Computed values

At the rev-vdW-DF2 level, the reaction CH3OH* → CH2OH* + H* on Ru(0001) precovered with 5.9 O per nm² (1.02 nm² cell) (remark: not checked against measurements) shows a reaction energy at infinite separation of the adsorbed species of 0.49 eV.
According to DD-PBE0 on HSE06 geometries, Hg on Al's site in wurtzite AlN in P63mc (charge 0, spin 1/2, about C3v symmetry, nucleus: Al with 4 N at 1.87 to 1.89 Å, 1.89 Å from the atom with the most spin, mean of 3 alike) (remark: the isotropic part lacks core polarization) has a ²⁷Al Fermi contact coupling A_iso of -20.3 MHz and a ²⁷Al anisotropic hyperfine constant b (A∥ = a + 2b) of 0.64 MHz.
At the PBEsol on r2SCAN geometries level, an excess Rh atom in non-crystalline TeO2 (charge q = +1, average of all cells) (remark: not checked against measurements; a learned potential made the glass; a lower path may be missing) shows an activation barrier for moving 10 Å from the ground-state site of 2.41 eV.
At the r2SCAN+rVV10//rev-vdW-DF2 level, the CH2C(O)CHCC + O → CHC(O)CHCC + OH reaction with all species adsorbed on Rh(100) (remark: not checked against measurements) shows a reaction energy at infinite separation of the adsorbed species of 0.36 eV.
At the B2GP-PLYP-D3(BJ)//ωB97X-D3(BJ) level, the gas-phase ion-pair formation e⁻ + YEt2(NH2) → YEt(NH2)⁺ (rearranged) + C2H5⁻ + e⁻ (remark: not checked against measurements) shows a reaction threshold energy from thermochemistry at 0 K of 8.29 eV.
According to PBE0-D3(BJ) on r2SCAN+rVV10 geometries, the reaction Sn-O + HBr → Sn-Br + H-O of one molecule with one Sn-O bond in amorphous SnO2 (at one 2.05 Å bond picked as typical, with the attacked Sn bonded to 6 O, and the leaving O to 3 Sn at angles of 102° and 130° to the bond) (remark: not checked against measurements; a learned potential made the glass; other bonds change too; the search is unsure in glasses with a metal; includes a lasting rearrangement of the glass) has a relative energy ΔE of the reactant complex (free gas + empty glass = 0) of 4.40 eV.
At the DFT-HSE06 level, carbon incorporated on the arsenic sublattice next to a gallium-on-arsenic antisite defect in gallium monoarsenide (GaAs) (charge 0, spin 1/2, about Cs symmetry, nucleus: Ga with 3 As at 2.41 to 2.48 Å and 1 Ga at 2.52 Å, 2.52 Å from the atom with the most spin, mean of 2 alike) (remark: probably depends on the cell's size) shows a Voronoi spin population of the atom of 0.135 electrons, an atomic s spin population ρs (PAW sphere) of 0.013 electrons, a local p-channel spin population (PAW-sphere projection) of 0.104 electrons and an integrated d spin density inside the atomic PAW sphere of 0.011 electrons.
According to DFT-r2SCAN, arsenic incorporated on the silicon sublattice next to carbon incorporated on the silicon sublattice in α-quartz silicon(IV) oxide (lowest-energy structure taken separately for each charge) (remark: not checked against measurements) has an algebraically smallest eigenvalue of Pij, the elastic dipole tensor, in the +1 charge state with EF at the valence-band edge (positive if the crystal expands) of -7.8 eV, an intermediate principal component of the defect elastic dipole in charge state +1, Fermi energy at the valence-band maximum, positive for a defect that expands the host of -6.0 eV and a largest elastic dipole eigenvalue at charge +1, Fermi energy at the valence-band maximum (positive if the lattice expands) of 0.9 eV.
According to DD-r2SCAN, Ca on Ga's site next to Hf on Ga's site in β-Ga2O3 in C2/m (in its lowest form at each charge) (remark: not checked against measurements) has an ε(+1/0) − Ev of 1.25 eV, a pressure coefficient of the (+1/0) transition level relative to the valence band maximum of -6 meV/GPa and a d(EC − ET)/dp, +1/0 level of 51 meV/GPa.
According to harmonic transition-state theory on optB88-vdW//rev-vdW-DF2, the bond-breaking step MoO2Cl2* → MoO2Cl* + chlorine adatom on molybdenum (110) with a preadsorbed CO density of 7.1 nm⁻² (1.12 nm² of surface per periodic cell) (remark: the same calculation in rev-vdW-DF2 missed its lab check on clean surfaces' barriers; it may split as it lands; may be too fast, as any rise to the separated fragments isn't counted) has a log₁₀ of the forward rate constant kf (s⁻¹) at 200 °C of 11.6, a log₁₀ of the forward rate constant kf (s⁻¹) at 300 °C of 11.8 and a log₁₀ of the forward rate constant kf (s⁻¹) at 400 °C of 11.9.
According to DFT-PBEsol, barium tin oxide (Ba5Sn4O13) in #139 (remark: this method missed its lab check; its symmetry isn't settled) has a calculated energy gap of 1.31 eV.
According to TASK on r2SCAN geometries, 3C-SiC (F-43m) containing 3.0×10²¹ cm⁻³ of substitutional Zn_Si (6.25% of the Si sublattice) (periodic charge-neutral doping, pristine r2SCAN lattice constants, SOC not included) (remark: not checked against measurements; its carriers are neither clearly free nor bound) has a shift of the conduction band minimum on doping, referenced to the host atomic cores of 0.343 eV, a retained spectral weight at the conduction band minimum (CBM) of 93 %, a CBM weight on Zn of 5.1 % and a CBM spin splitting (minority − majority) of 0.010 eV.
According to HSE06 ΔSCF on r2SCAN geometries, an O atom (of a hydroxyl; neighbours Ga at 1.83 Å (which has 4 O), Zn at 1.98 Å (4 O); H at 1.002 Å; 1.0 Å from the defect) at an O vacancy holding two H (charge +2; as one H on metal and a hydroxyl; the missing O was bonded to 2 Ga and 1 Zn; nearest metals Ga at 1.9 Å, Ga at 1.9 Å, Ga at 2.9 Å, Zn at 3.0 Å and Zn at 3.3 Å) in amorphous Ga-Zn oxide (Ga:Zn = 1:2) (remark: a learned potential made the glass; without the cell's charged background, about 0.2 eV higher per unit of positive charge) has a ΔEB(O 1s) with respect to the pristine-film O average of 1.17 eV.
According to PBE0-D3(BJ)/SMD//B3LYP-D4, H3O⁺-promoted acid hydrolysis of the Si-Cl bond of the halogen-etched Si model cluster Si(SiH3)3-Cl in water (no extra explicit H2O, [etchant] = 1 M, direct route, no adduct) (remark: this method missed its lab check; with so few waters the separated reactants lie too high, so the etchant seems too reactive) has a reactant-complex free energy at 25 °C, referenced to the free reactants of 24.2 kJ/mol, a relative free energy of the TS (Si-O formation, Si-Cl cleavage and H transfer, separated reactants = 0, 25 °C) of 185.2 kJ/mol and a free energy of the product complex with respect to the isolated reactants at 25 °C of 70.1 kJ/mol.
According to DD-PBE0 on HSE06 geometries, fluorine incorporated on the oxygen sublattice next to an oxygen-site vacancy in A-lanthanum sesquioxide (charge -3, spin 1, on the O site with 6 La at a mean 2.73 Å and the O site with 4 La at a mean 2.39 Å, about C1 symmetry, nucleus: La with 6 O at 2.41 to 2.94 Å, 3.71 Å from the atom with the most spin) (remark: the ground state is unsure) has a Voronoi spin population of the atom of 0.109 electrons.
At the rev-vdW-DF2 level, an ordered monolayer of the carboxylic acid C7HF5O2 (R-COOH → RCOO* + ½ H2, R = pentafluorophenyl) on clean Cu(100) (2.63 molecules/nm², 1 per cell) (remark: this kind of calculation missed its lab check) shows a monolayer height, measured from the uncoated surface's highest atom to the molecules' highest atom with H omitted of 5.6 Å.